Calculated properties

Crystal; Case; Theory; Remark; Log10 of the net rate per site in s⁻¹, ignoring competing reactions (150 °C); Log10 of the net rate per site in s⁻¹, ignoring competing reactions (250 °C); Log10 of the net rate per site in s⁻¹, ignoring competing reactions (350 °C)
amorphous SiO2 film surface with an areal OH density of 4.1/nm²; "reaction O-[C4H12NSi]* + Hf(NMe2)4 → O-Hf(NMe2)3* + [C4H12NSi]NMe2 (Hf(NMe2)4 = tetrakis(dimethylamido)hafnium) at a full inhibitor layer of bis(dimethylamino)dimethylsilane (bound by SiMe2(NMe2)2 + H* → SiC4H12N* + C2H7N; 2.1 per nm²), less one molecule per cell,, 1.45 nm² surface unit cell, gas-phase pressure of 10 Pa"; transition-state theory on r2SCAN+rVV10; "not checked against measurements; one patch of a glass that a learned potential made; the reference layer relaxed to a lower form; the slab has a lower form; with estimated vibrations"; -15.0; -13.2; -11.9